Simulation summary

We ran ωB97X-D3(BJ) on the protonolysis channel of the gas-phase MoF6 + (CH3)2NNH2 reaction leading to Mo(CH3N(CH3)NH)F5 + HF and found that its ΔS of reaction at 1 bar and 298 K is -24.0 J/(mol K) and its ΔZPE of reaction is -5.0 kJ/mol. When an Er(Ga) center in monoclinic ordered Ga0.125Al0.875N [Cm, monoclinic] (ordered alloy phase, chemical potential of erbium set to 0 eV and of gallium to 0 eV, measured from their elemental values) is calculated with r2SCAN with HSE06 band edges + a polaron self-interaction correction (remark: the guest's 4f shell is frozen; not checked against measurements), the ΔEf(q = +1) with the Fermi energy at the VBM is -0.97 eV. When gaseous ZrEtCl (name: chloro(ethyl)zirconium) is calculated with CCSD(T)//ωB97X-D3(BJ) (remark: not checked against measurements; a ground state's spin is unsure), the IE_v is 6.51 eV, the adiabatic ionization energy (AIE) is 6.34 eV and the electron affinity (adiabatic) is 0.99 eV. When the reaction As-Se + H2O → As-OH + H-Se of one molecule with one As-Se bond in glassy As2Se3 (at one 2.4 Å bond picked as typical, with the attacked As bonded to 3 Se, and the leaving Se to 1 Se and 1 As at an angle of 97° to the bond, with the molecule beside it, before it reacts) is calculated with r2SCAN+rVV10 (remark: a learned potential made the glass), the q_Bader(attacked As) is 0.50 e, the net atomic charge of the leaving Se from Bader analysis is -0.18 e, the Bader charge q of the O from the incoming molecule is -1.27 e and the net Bader charge on the transferring H is 0.60 e.